When NaAg2IrCl8 [P2/m] is calculated with r²SCAN+rVV10, the energy of formation is -0.90 eV/atom.